- gas-phase ion-pair formation e⁻ + VMe2 → VMe⁺ + CH3⁻ + e⁻: B2GP-PLYP-D3(BJ)//ωB97X-D3(BJ) (remark: not checked against measurements; a structure keeps a stray imaginary mode) reaction threshold energy from thermochemistry at 0 K 9.10 eV
- the gas-phase dissociative ionization e⁻ + BMe2Br → BMeBr + CH3⁺ + 2 e⁻: ωB97M-V//ωB97X-D3(BJ) (remark: not checked against measurements) reaction threshold energy from thermochemistry at 0 K 14.29 eV
- the gas-phase ion-pair formation e⁻ + ZrF3Cl → ZrF3⁺ + Cl⁻ + e⁻: r2SCAN-D4//ωB97X-D3(BJ) (remark: not checked against measurements) reaction threshold energy from thermochemistry at 0 K 9.40 eV
- the gas-phase dissociative electron attachment e⁻ + AgCl(CO) → Ag(CO)⁻ (as loosely held pieces) + Cl: r2SCAN-D4//ωB97X-D3(BJ) (remark: not checked against measurements) reaction threshold energy from thermochemistry at 0 K 3.24 eV
- the gas-phase dissociative ionization e⁻ + CH2FI → CHFI⁺ + H + 2 e⁻: ωB97M-V//ωB97X-D3(BJ) reaction threshold energy from thermochemistry at 0 K 12.27 eV
- gas-phase dissociative electron attachment e⁻ + SiMe3F → SiMe2F + CH3⁻: B2GP-PLYP-D3(BJ)//ωB97X-D3(BJ) (remark: not checked against measurements) reaction threshold energy from thermochemistry at 0 K 4.00 eV
- gas-phase dissociative ionization e⁻ + tmeda → (CH3)2NCH2CH2⁺ (rearranged) + NMe2 + 2 e⁻, parent molecule: tetramethylethylenediamine: r2SCAN-D4//ωB97X-D3(BJ) reaction threshold energy from thermochemistry at 0 K 7.67 eV
- gas-phase dissociative ionization e⁻ + Co(iPr-amd) → Co + iPr-amd⁺ (rearranged) + 2 e⁻, iPr-amd: N,N'-diisopropylacetamidinato: B2GP-PLYP-D3(BJ)//ωB97X-D3(BJ) (remark: not checked against measurements; spin-contaminated; an electronic state is unsure) reaction threshold energy from thermochemistry at 0 K 8.04 eV
- reaction Al(CF₃)₃(g) + e⁻ → Al(CF₃)₂⁺(g, rearranged) + CF₃(g) + 2e⁻: B2GP-PLYP-D3(BJ)//ωB97X-D3(BJ) (remark: not checked against measurements) reaction threshold energy from thermochemistry at 0 K 8.06 eV
- H⁺ fragment ion production via e⁻ + AsH₂(NCO) → AsH(NCO) + H⁺ + 2e⁻ in the gas phase: ωB97M-V//ωB97X-D3(BJ) (remark: not checked against measurements) reaction threshold energy from thermochemistry at 0 K 16.36 eV
- Br⁺ fragment ion production via e⁻ + AlBr₃(C₂H₄) → AlBr₂(C₂H₄) + Br⁺ + 2e⁻ in the gas phase: r2SCAN-D4//ωB97X-D3(BJ) (remark: not checked against measurements) reaction threshold energy from thermochemistry at 0 K 15.35 eV
- the gas-phase dissociative ionization e⁻ + BF3(SMe2) → BF2(SMe2) + F⁺ + 2 e⁻: CCSD(T)//ωB97X-D3(BJ) (remark: not checked against measurements) reaction threshold energy from thermochemistry at 0 K 24.55 eV
- dissociative electron attachment to gas-phase Fe(C₂H₄)(CO)₃ producing Fe(C₂H₄)(CO)₂⁻ and CO: ωB97M-V//ωB97X-D3(BJ) (remark: not checked against measurements; a ground state's spin is unsure; spin-contaminated) reaction threshold energy from thermochemistry at 0 K -0.32 eV
- H-atom loss on electron ionization of gaseous SiH₂I (products: SiHI⁺ + H + 2 e⁻): B2GP-PLYP-D3(BJ)//ωB97X-D3(BJ) (remark: not checked against measurements) reaction threshold energy from thermochemistry at 0 K 11.14 eV
- gas-phase dissociative electron attachment e⁻ + Si(vinyl)F3 → Si(vinyl)F2 + F⁻: PBE0-D3(BJ)//ωB97X-D3(BJ) (remark: not checked against measurements) reaction threshold energy from thermochemistry at 0 K 3.52 eV
- gas-phase dissociative ionization e⁻ + BH(NHMe)2 → BH(NHMe) + NHMe⁺ (rearranged) + 2 e⁻: PBE0-D3(BJ)//ωB97X-D3(BJ) (remark: not checked against measurements) reaction threshold energy from thermochemistry at 0 K 11.18 eV